First-principles data

lead-tin yellow type I (SnPb2O4) (space group P42/mbc, #135) was studied in r2SCAN meta-GGA, where its ΔHf equals -1.5 eV/atom. Ti8N5 (space group P-4m2, #115) was studied in r2SCAN meta-GGA, where its net magnetic moment μ equals 0.0 μ_B/atom. orthorhombic Ca2Si was studied in r2SCAN+rVV10, where its elongation of the Wulff shape equals 1.02, its flatness of the equilibrium crystal habit equals 1.02, its fractional area of the dominant set of symmetry-equivalent faces on the Wulff polyhedron equals 15 %, its weighted surface energy of the Wulff shape equals 0.921 J/m^2, its formation energy of a 5 nm nanoparticle equals -0.361 eV/atom and its equilibrium crystal shape (ECS) sphericity Ψ equals 0.96. Ta2Bi2BaO9 (space group Cmc21, #36) was studied in HSE06 hybrid DFT, where its calculated bandgap energy equals 3.7 eV. Within r2SCAN+rVV10, the (311) surface of Co2AuTe4 (space group Fd-3m) (no spin) is found to have an electron work function of 5.0 eV. Within r2SCAN meta-GGA, a neutral missing N atom (VN) in TcTiN2 (space group Pmmn, #59) is found to have a change in total supercell magnetisation on introducing a vacancy of 0.00 μB. Within r2SCAN meta-GGA, a neutral N vacancy in La2WN3 (space group C2/m) (N-rich) is found to have an E_f of 2.5 eV. Within r2SCAN meta-GGA, MnFeAl (space group P63/mmc) is found to have a mean atomic volume of 13 A^3/atom.